First-principles data

| crystal | space group | system | theory | remark | electron effective mass m* [mₑ] |
|---|---|---|---|---|---|
| lithium gallium molybdenum oxide LiGaMo2O8 | P-1 | - | r2SCAN | doubtful | 4.70 |
| BaPbSr2Hf4O12 | I4/mmm | -0.5% biaxial strain in the (001) plane | PBE | - | 0.79 |
| magnesium manganese sulfide MgMnS2 | C2/m | under +0.75% shear between [001] and [010] | PBE | - | 1.17 |
| LuAP | P63/mmc | - | r2SCAN+rVV10 | - | 0.38 |
| HfO2 | C2/m | +1.6% biaxial strain in the (100) plane | r2SCAN | - | 2.14 |
| Ge4Si | Imma | - | PBEsol | doubtful: the gap is so narrow that the bands may be inverted | 0.14 |
| SrC2N2Se2 | C2/c | - | optB88-vdW | doubtful | 1.36 |
| Zn2SeTe | P3m1 | - | PBEsol+U | - | 0.09 |
| hafnium germanate | P-4m2 | under 16 GPa | LDA | - | 0.26 |
| indium scandium oxide InScO3 | R32 | - | RPBE | - | 0.37 |
| Zn5S3SeTe | Imm2 | - | PBEsol | - | 0.13 |
| Ga2SeS | - | two-dimensional (2D) nanosheet, uniaxial Δa/a_0 = +1%, with a the shortest lattice vector | PBE | - | 0.19 |
| LaYAl2O6 | I-42m | -1.5% biaxial strain in the (001) plane | AM05 | - | 0.60 |
| cadmium zinc selenide Cd3ZnSe4 | P3m1 | - | PBEsol | - | 0.06 |
| cadmium magnesium selenide Cd2MgSe3 | P3m1 | ε_[1-100] = +1.5%, uniaxial | PBEsol | - | 0.09 |
| Zn4TeSe3 | P-43m | under 8 GPa | r2SCAN+D3(BJ) | - | 0.17 |